DFT results

| crystal | case | method | remark | result |
|---|---|---|---|---|
| the reaction cyclo[C(CH2CH3)CH2CH2CH2CH2]* → cyclo[C(CH2CH3)CH2CH2CH2CH]* + H* on Rh(100) | - | rev-vdW-DF2 | this method missed its lab check | energy barrier for the surface reaction from the adsorbed initial state 0.08 eV |
| dissociation step *HCOOH → *HCO + *OH on F/Mo(321) with 10.8 F atoms per nm² already on the surface | A = 1.11 nm² | r²SCAN+rVV10//rev-vdW-DF2 | the same calculation in rev-vdW-DF2 missed its lab check on clean surfaces' barriers | energy barrier for the surface reaction from the adsorbed initial state 0.39 eV; difference in gas-referenced transition-state energy between the covered and clean surfaces (covered − clean) 1.36 eV |
| CH3CH2I* dissociation to C2H5* and I* on the Ir(111) surface with 1.9 preadsorbed EtCp ligands per nm² | A = 1.61 nm² | optB88-vdW//rev-vdW-DF2 | the same calculation in rev-vdW-DF2 missed its lab check on clean surfaces' barriers; further bonds break past the saddle | energy barrier for the surface reaction from the adsorbed initial state 0.44 eV; reverse activation barrier from the separately adsorbed products 1.64 eV |
| reaction Ru(hfac)2(CO)2* → Ru(hfac)2(CO)* + CO* on Ru(0001) precovered with 5.0 H per nm² | 1.59 nm² cell, hfac: hexafluoroacetylacetonate | optB88-vdW//rev-vdW-DF2 | the same calculation in rev-vdW-DF2 missed its lab check on clean surfaces' barriers; the search may have missed a lower arrangement of the layer | energy barrier for the surface reaction from the adsorbed initial state 0.27 eV; difference in gas-referenced transition-state energy between the covered and clean surfaces (covered − clean) 0.14 eV |
| SiHCl3* → SiCl3* + H* step on a NiSi(111) slab with Ni/Si termination and 1.9 acac per nm² already adsorbed | 1.54 nm² cell, acac: acetylacetonate | r²SCAN+rVV10//rev-vdW-DF2 | the same calculation in rev-vdW-DF2 missed its lab check on clean surfaces' barriers | energy barrier for the surface reaction from the adsorbed initial state 0.39 eV; Ea,app (from the gas-phase reactant) -0.12 eV |